Computed values

LDA run on ZrSeTe, neutral Se vacancy (V(Se)) in a sheet, pure-element reservoirs, 36-atom supercell (remark: doubtful: it includes the strain energy of another functional's geometry) finished: ΔE_f = 2.72 eV
r2SCAN+D3(BJ) run on ordered ZrSe0.5Te1.5 (P-3m1), free-standing 2D crystal, 3-layer stack finished: average nearest-neighbor distance ⟨d_NN⟩ = 2.815 angstrom, distance between the outermost atomic planes = 17.01 angstrom, average layer spacing d_avg = 6.692 angstrom
r²SCAN run on CaCoGa4 (Pmma) finished: density of states within about 0.4 eV of the Fermi energy = 0.302 states/eV per atom
HISS run on YFe2Ge2 (I4/mmm), (100) surface, 5.9 Å film finished: net magnetic moment μ = 1.04 μB per atom
PBEsol run on Ca2MgPd4Sb3 (P-4m2), Cd-on-Ca substitution (Cd(Ca)), site fraction 1/8 finished: substitutional energy = 2.55 eV
HSE06 run on CsKCdSn (Amm2), neutral antisite K on the Cs sublattice (K(Cs)), 32-atom host supercell finished: calculated largest spacing between adjacent energy levels near the Fermi level = 0.477 eV, calculated highest occupied to lowest unoccupied eigenvalue gap = 0.477 eV
r²SCAN run on In3Al3P5Sb (Cm) finished: unit cell dimension a = 15.19 angstrom, b-axis length = 4.089 angstrom, unit cell dimension c = 9.782 angstrom
PBEsol run on Sc3RuPt2, (10-10) thin film, parent-cubic {211} orientation, thickness of about 12 Å, with replacement of the outermost platinum by copper (remark: doubtful) finished: density of states within about 0.2 eV of the Fermi energy = 0.546 states/eV per atom
PBEsol run on (010) FeAsTe surface (P2_1/c), thickness t = 9.1 Å finished: surface formation energy = 1.23 J/m2
PBEsol run on MgHfZrZn (P4mm), Ta-on-Hf substitution (Ta(Hf)), site fraction 1/8 finished: substitutional energy = 0.58 eV
PBEsol+D3(BJ) run on BiSb3Se4Te2 (Cm) finished: calculated bandgap energy = 0.41 eV
rev-vdW-DF2 run on ordered SnS0.5Se1.5 (Pmn2_1), neutral antisite Se on the S sublattice (Se(S)), pure-element reservoirs, 24-atom supercell finished: ΔE_f = 0.23 eV
HSE06 run on (010) Hf2N2Se surface (Immm), thickness t = 12.3 Å finished: calculated bandgap energy = 3.13 eV
BLYP run on LaAgZn2 (Pnma) finished: density of states within about 0.4 eV of the Fermi energy = 0.704 states/eV per atom
HSE06 run on YSc2Al3N6 (P-3m1), C-on-N substitution (C(N)) (next to 6 Al), site fraction 1/24 (remark: doubtful: it includes the strain energy of another functional's geometry) finished: substitutional energy = 3.87 eV
HSE06 run on 2H-NbSe2 (P63/mmc), Mo substituting for Nb, 1 in 8 finished: density of states within about 0.4 eV of the Fermi energy = 0.522 states/eV per atom